Calculated properties

FrNaBr₂ (P4/nmm)
functional: r²SCAN with spin–orbit coupling
valence-band spin splitting Δ_v: 0.00 meV
valence-band spin-splitting strength α_v: 0.00 eV Å
energy separation of the spin-split conduction bands: 0.00 meV
CB spin-splitting coefficient α: 0.00 eV Å

Tl₃HfF₇ (R3m)
functional: DFT-r2SCAN
bulk modulus: 32 GPa

Ca8Pt3Au2 (Cmmm)
functional: DFT-r2SCAN
CIE L*: 80
a* value: 6
CIE b*: 4
C*: 7

NiCoMnS3 (P21/m)
functional: r²SCAN+rVV10
bulk modulus divided by modulus of rigidity: 1.49
compressional wave velocity: 3.79 km s⁻¹
speed of sound (transverse waves): 2.26 km s⁻¹
mean sound velocity v_m: 2.50 km s⁻¹
Debye temperature T_D: 290 K
minimum lattice thermal conductivity: 0.70 W m-1 K-1

TlCaLaCl₆ (P3̄1c)
functional: r²SCAN+rVV10
magnitude of the Cl quadrupole coupling constant: 5.83 MHz
highest Cl NQR frequency: 2.95 MHz

YHfPt (P4/nmm)
functional: DFT-r2SCAN
DOS at the Fermi level (SOC included): 1.01 per eV per atom
cohesive energy per atom with spin-orbit coupling (SOC): 6.03 eV per atom

Mn2Nb3VO12 (Pc)
functional: r²SCAN+U
average QTAIM atomic volume of Mn: 9.6 Å^3
average QTAIM atomic volume of Nb: 9.3 Å^3
average QTAIM atomic volume of V: 6.5 Å^3
average QTAIM atomic volume of O: 12.6 Å^3

chalcomenite (CuSeO₃·2H₂O)
functional: DFT-r2SCAN
modulus of elasticity in shear: 17.8 GPa
E: 47.6 GPa
ν: 0.34
ρ_calc: 3.37 g/cm3
B: 47.2 GPa
universal anisotropic index: 1.2
measured: density 3.31 g/cm³ (orthorhombic, 298 K)